Calculated properties

PET-OMat-S (machine-learned potential) predicts that monoclinic MgSbTe₂Br (C2/m, no. 12) has a Hill shear modulus of 10.38 GPa, a Hill Young's modulus EH of 25.94 GPa, a Hill-averaged Poisson ratio of 0.249, a polycrystalline longitudinal sound velocity of 2.536 km s⁻¹, a transverse acoustic velocity vT in polycrystalline form of 1.465 km s⁻¹ and a Debye temperature derived from elastic moduli of 150.9 K.
PET-OMAD-S (machine-learned potential) predicts that cubic Sn₇C (P4̄3m, no. 215) has a Hill shear modulus of 18.09 GPa, a Hill Young's modulus EH of 48.70 GPa, a highest zone-center phonon frequency of the computed cell of 431.4 1/cm, a ΔH_mix from the Fd3̄m end members C and Sn of 350.0 meV per atom, a Hill-averaged Poisson ratio of 0.346 and an empirical Vickers hardness estimate of 2.731 GPa.
PBEsol gives tetragonal Hg₂Zn₂SeTe₃ (P4̄m2, no. 115) a Hill shear modulus of 17.84 GPa, a Hill Young's modulus EH of 47.68 GPa, a C11 of 75.77 GPa, a C12 of 28.89 GPa, a C13 of 41.13 GPa and a C33 of 62.27 GPa.
MACE-MPA-0 (machine-learned potential) predicts that tetragonal Ta₄GaSi (I422, no. 97) has a Hill shear modulus of 87.49 GPa, a Hill Young's modulus EH of 231.6 GPa, a C11 of 330.6 GPa, a C12 of 187.2 GPa, a C13 of 163.5 GPa and a C33 of 290.6 GPa.
SevenNet-l3i5 (machine-learned potential) predicts that hexagonal CrSn₂ (P6₂22, no. 180) (remark: not the ground state) has a Hill shear modulus of 15.65 GPa, a Hill Young's modulus EH of 42.68 GPa, a C11 of 71.06 GPa, a C12 of 41.78 GPa, a C13 of 35.05 GPa and a C33 of 108.0 GPa.
PET-MAD-S 1.6 (machine-learned potential) predicts that In3GaNSb3 (R3m) has a Hill shear modulus of 17.26 GPa, a Hill Young's modulus EH of 46.53 GPa, a C11 of 69.65 GPa, a C12 of 43.15 GPa, a C13 of 32.86 GPa and a C33 of 105.7 GPa.
PET-OMat-S (machine-learned potential) predicts that LiHfIrSn (F-43m) has a Hill shear modulus of 73.46 GPa, a Hill Young's modulus EH of 188.4 GPa, a C11 of 207.2 GPa, a C12 of 112.8 GPa, a C44 of 98.85 GPa and a Hill-averaged Poisson ratio of 0.282.
MACE-MPA-0 (machine-learned potential) gives triclinic CaZrSiGeO₇ (P1, no. 1) a Hill shear modulus of 55.46 GPa, a Hill Young's modulus EH of 145.4 GPa, a highest zone-center phonon frequency of the computed cell of 891.0 1/cm, a Hill-averaged Poisson ratio of 0.311, a polycrystalline longitudinal sound velocity of 7.231 km s⁻¹ and a transverse acoustic velocity vT in polycrystalline form of 3.790 km s⁻¹.
PET-MAD-S 1.6+D3(BJ) (machine-learned potential) predicts that Ga3Al4As7 (I-4m2) has a Hill shear modulus of 40.36 GPa, a Hill Young's modulus EH of 101.2 GPa, a C11 of 130.2 GPa, a C12 of 24.31 GPa, a C13 of 50.44 GPa and a C33 of 104.2 GPa.
PET-OMat-S+D3(BJ) (machine-learned potential) predicts that tetragonal ordered Cd₀.₂₅Zn₀.₇₅O (P4̄m2, no. 115) has a Hill shear modulus of 29.77 GPa, a Hill Young's modulus EH of 82.69 GPa, a C11 of 181.4 GPa, a C12 of 73.67 GPa, a C13 of 115.0 GPa and a C33 of 147.1 GPa.
PET-OMat-S (machine-learned potential) gives orthorhombic La₅Al (Cmmm, no. 65) a Hill shear modulus of 13.79 GPa, a Hill Young's modulus EH of 35.78 GPa, a Hill-averaged Poisson ratio of 0.297, a polycrystalline longitudinal sound velocity of 2.808 km s⁻¹, a transverse acoustic velocity vT in polycrystalline form of 1.508 km s⁻¹ and a Debye temperature derived from elastic moduli of 156.4 K.
PBEsol predicts that cubic BaY₃Pd (Pm3̄m, no. 221) has a Hill shear modulus of 20.20 GPa, a Hill Young's modulus EH of 52.67 GPa, a C11 of 78.64 GPa, a C12 of 27.87 GPa, a C44 of 17.32 GPa and a direction-averaged Drude plasma frequency of 2.417 eV.
PET-MAD-S 1.6 (machine-learned potential) gives monoclinic In₄Al₃P₆As (Cm, no. 8) a Hill shear modulus of 35.79 GPa, a Hill Young's modulus EH of 91.57 GPa, a Hill-averaged Poisson ratio of 0.279, an empirical Vickers hardness estimate of 5.405 GPa, a polycrystalline longitudinal sound velocity of 5.397 km s⁻¹ and a transverse acoustic velocity vT in polycrystalline form of 2.987 km s⁻¹.
PBEsol predicts that monoclinic InAl₄AsPSb₃ (Cm, no. 8) has a Hill shear modulus of 30.82 GPa, a Hill Young's modulus EH of 78.78 GPa, a highest zone-center phonon frequency of the computed cell of 398.8 1/cm, an alloy formation enthalpy from the Cm parent compounds InAl₄As₂Sb₃ and InAl₄P₂Sb₃ of 0.409 meV per atom, a Hill-averaged Poisson ratio of 0.278 and an empirical Vickers hardness estimate of 4.654 GPa.
PET-OMAD-S (machine-learned potential) gives CsNa2As (Fm-3m) a Hill shear modulus of 6.44 GPa, a Hill Young's modulus EH of 17.47 GPa, a C11 of 40.39 GPa, a C12 of 10.33 GPa, a C44 of 3.34 GPa and a Hill-averaged Poisson ratio of 0.357.
r2SCAN+rVV10 predicts that monoclinic ZrSn₃TeSe₇ (Pm, no. 6) has a Hill shear modulus of 16.12 GPa, a Hill Young's modulus EH of 40.90 GPa, a highest zone-center phonon frequency of the computed cell of 245.4 1/cm and a Hill-averaged Poisson ratio of 0.269.
PET-OMat-S (machine-learned potential) predicts that cubic Sc₄PN₃ (Pm3̄m, no. 221) has a Hill shear modulus of 100.7 GPa, a Hill Young's modulus EH of 237.9 GPa, a highest zone-center phonon frequency of the computed cell of 518.5 1/cm, a Hill-averaged Poisson ratio of 0.182, a polycrystalline longitudinal sound velocity of 8.149 km s⁻¹ and a transverse acoustic velocity vT in polycrystalline form of 5.082 km s⁻¹.
PBEsol gives monoclinic Cu₂ZnGa₂Se₅ (Cm, no. 8) a Hill shear modulus of 29.67 GPa, a Hill Young's modulus EH of 77.86 GPa, a Hill-averaged Poisson ratio of 0.312, a polycrystalline longitudinal sound velocity of 4.417 km s⁻¹, a transverse acoustic velocity vT in polycrystalline form of 2.309 km s⁻¹ and a Debye temperature derived from elastic moduli of 275.8 K.
PBEsol gives RbNa2SbO4 (I-42m) a Hill shear modulus of 18.35 GPa, a Hill Young's modulus EH of 47.55 GPa, a C11 of 88.87 GPa, a C12 of 27.90 GPa and a C13 of 26.47 GPa.
PET-MAD-S 1.6 (machine-learned potential) gives rhombohedral BAlPSb (R3m, no. 160) a Hill shear modulus of 56.18 GPa, a Hill Young's modulus EH of 138.1 GPa, a C11 of 170.4 GPa, a C12 of 45.47 GPa, a C13 of 34.43 GPa and a C33 of 195.2 GPa.
Hartree-Fock gives rhombohedral Ga₂Al₅As₂Sb₅ (R3m, no. 160) a Hill shear modulus of 45.65 GPa, a Hill Young's modulus EH of 110.8 GPa, a C11 of 131.5 GPa, a C12 of 33.87 GPa and a C13 of 27.22 GPa.
PET-OMAD-S (machine-learned potential) predicts that Mg4CdSSe4 (Imm2) has a Hill shear modulus of 12.72 GPa, a Hill Young's modulus EH of 35.01 GPa, a Hill-averaged Poisson ratio of 0.377, a polycrystalline longitudinal sound velocity of 4.230 km s⁻¹, a transverse acoustic velocity vT in polycrystalline form of 1.882 km s⁻¹ and a Debye temperature derived from elastic moduli of 214.0 K.
PBEsol predicts that Al2Ge2O7 (C2/m) has a Hill shear modulus of 74.77 GPa, a Hill Young's modulus EH of 196.0 GPa, a Hill-averaged Poisson ratio of 0.311, a polycrystalline longitudinal sound velocity of 7.904 km s⁻¹ and a transverse acoustic velocity vT in polycrystalline form of 4.140 km s⁻¹.
PET-OMAD-S (machine-learned potential) predicts that rhombohedral La₂SbSe (R3̄m, no. 166) has a Hill shear modulus of 26.57 GPa, a Hill Young's modulus EH of 69.73 GPa, a C11 of 95.18 GPa, a C12 of 40.80 GPa, a C13 of 51.17 GPa and a C33 of 80.81 GPa.